DFT results

| Formula | Space group | Theory | Result |
|---|---|---|---|
| KLiPbO₂ | C2/m | r2SCAN+rVV10 | exfoliation energy normalised by in-plane area 19.9 meV/Å²; E_exfoliation 46 meV atom⁻¹; exfoliation energy from a more stable stacking 20.1 meV/Å² |
| BaSrIrCu | R3m | r2SCAN+rVV10 | exfoliation energy normalised by in-plane area 41.4 meV/Å²; E_exfoliation 166 meV atom⁻¹; single-layer electronic density of states at the Fermi energy 0.72 per eV per atom; ΔV_vac across the monolayer 0.01 eV; M_tot (monolayer) 0.67 μB per formula unit |
| BaCa₃Ni₂ | C2/m | r2SCAN+rVV10 | exfoliation energy normalised by in-plane area 56.0 meV/Å²; E_exfoliation 240 meV atom⁻¹; single-layer electronic density of states at the Fermi energy 0.61 per eV per atom; work function of the layer 2.96 eV; M_tot (monolayer) 0.36 μB per formula unit |
| BiNi₂Te₃ | C2/m | r2SCAN+rVV10 | exfoliation energy normalised by in-plane area 37.0 meV/Å²; E_exfoliation 159 meV atom⁻¹; single-layer electronic density of states at the Fermi energy 0.39 per eV per atom; work function of the layer 4.60 eV; layer thickness between outermost atomic planes 2.94 angstrom |